Formula & Space group & Theory & Transverse speed of sound in a polycrystal [km/s] & Elastic Debye temperature [K] \\
\hline
ScAsSe3 & P21/m & DFT-r2SCAN & 1.958 & 223.1 \\
RhAl & P4/mmm & DFT-PBEsol & 3.492 & 491.9 \\
TiNb2Al9 & P-3m1 & PET-OMAD-S (machine-learned potential) & 3.523 & 469.4 \\
ScTaO4 & C2/m & DFT-HSE06 & 3.189 & 446.9 \\
Ca6Se3Te2S & C2/m & DFT (LDA) & 2.954 & 328.7 \\
CdHg2ZnTe4 & Amm2 & PET-OMat-S (machine-learned potential) & 1.506 & 153.6 \\
Zr8CoNi3 & P422 & EAM (force field) & 2.201 & 282.4 \\
Cu2CrScO4 & C2/m & DFT-r2SCAN & 3.281 & 482.2 \\
TiCo4Cu3 & I4/mmm & DFT-PBEsol & 2.977 & 443.0 \\
Zn2CdHgS3Se & Pm & Stillinger-Weber (force field) & 2.378 & 277.9 \\
Nb6Cu3Ag & Amm2 & PET-OMat-S (machine-learned potential) & 2.469 & 324.2 \\
CsNa2P & Pmmn & DFT-PBEsol & 1.723 & 181.9 \\
NbCoPdSi2 & I-4m2 & DFT-PBEsol & 3.211 & 448.3 \\
TaNbAsP & Imm2 & DFT-PBEsol & 3.391 & 443.0 \\
Rb2CaThO4 & P2/m & DFT-PBEsol & 2.594 & 327.6 \\
MgBe2Se3 & Cc & DFT-PBEsol & 2.876 & 354.1 \\